Simulation summary

With HSE06, we obtain for Ge1 Hf1 Se4 in No. 88 a mean density of states in a window of roughly ±0.4 eV centred on E_F of 0.129 states/eV per atom.
Calculations on the (11-20) surface of Ca2AuO2Br in R-3m (7.5 Å film) with HISS+SOC yield a computed band gap of 3.88 eV.
Calculations on Al1 N1 Ni1 O1(101) in No. 129 (15.6 Å thick film) with HSE06 yield a mean density of states in a window of roughly ±0.2 eV centred on E_F of 0.080 states/eV per atom.
With PBEsol+DMFT, we obtain for a neutral P vacancy in KH3Cu2P2O8F2 in C2/m (36-atom cell) a max. long-lived d moment (PM state) of 0.860 μB and a maximum equal-time d-shell moment of 1.013 μB.
With PBEsol+DMFT, we obtain for Co1 Hf6 Zn2 in No. 189 a max. long-lived d moment (PM state) of 0.082 μB and a maximum equal-time d-shell moment of 1.416 μB.
Calculations on Ru1 Sc2 Sn1 in No. 123 with MACE-MPA-0 (machine-learned potential) (remark: without LO-TO splitting) yield a maximum zone-center phonon frequency (no LO-TO splitting) of 234 cm^-1.
Calculations on Ag3 As2 Ca3 Sb1(10-10) in No. 189 (6.2 Å thick film) with PBEsol yield a surface energy per unit area of 1.03 J/m².
With r²SCAN, we obtain for a neutral thallium-on-cobalt antisite (Tl_Co) in thallium cobalt trichloride in No. 194 (30-site supercell) a total spin moment per cell of 14 μB and a max. atomic spin moment m_s of 2.522 μB.
With PBEsol+DMFT, we obtain for C4 Hf1 N4 Ti7 in No. 160 a max. long-lived d moment (PM state) of 0.115 μB and a maximum equal-time d-shell moment of 1.499 μB.
Calculations on TiIrAl3 in Pm-3m with v2-sregTM yield a mean density of states in a window of roughly ±0.4 eV centred on E_F of 0.744 states/eV per atom, a spin polarisation near the Fermi level of 31.64 % and a max. atomic spin moment m_s of 0.589 μB.
Calculations on Au1 Mo1 Ti2(110) in No. 225 (11.1 Å thick film) with LDA (remark: doubtful: it includes the strain energy of another functional's geometry) yield a surface energy per unit area of 2.26 J/m².
Calculations on a thin (10-10)-oriented layer of Al1 In1 Pt4 Y2 (~8 Å thick, outermost Pt replaced by Ni) with r²SCAN yield a mean density of states in a window of roughly ±0.2 eV centred on E_F of 0.623 states/eV per atom.
With HISS, we obtain for Al1 Mo1 Ni1 Ta1(110) in No. 216 (8.7 Å thick film) (remark: doubtful: it includes the strain energy of another functional's geometry) a surface energy per unit area of 2.58 J/m².
With PBEsol+DMFT, we obtain for a fluorine-for-nitrogen substitution (F_N) in C1 N2 Nb2 W1 in No. 187 (1 of 8 replaced) a max. long-lived d moment (PM state) of 0.095 μB and a maximum equal-time d-shell moment of 1.627 μB.
Calculations on Hf substituting for Zr in ZrTa4C3 in P63/mmc (16.7% Hf) with r²SCAN yield a cell parameter a of 3.138 angstrom, a lattice constant c of 25.67 angstrom, a mean dopant-site bond length (CN = 12) of 3.143 angstrom and a per-atom volume change ΔV/V_0 of -0.169 %.
Calculations on a neutral O vacancy (site 3 of 3) in BaCrSeO6 in C2 (27-atom cell) with PBEsol yield a total spin moment per cell of 3.999 μB and a max. atomic spin moment m_s of 1.783 μB.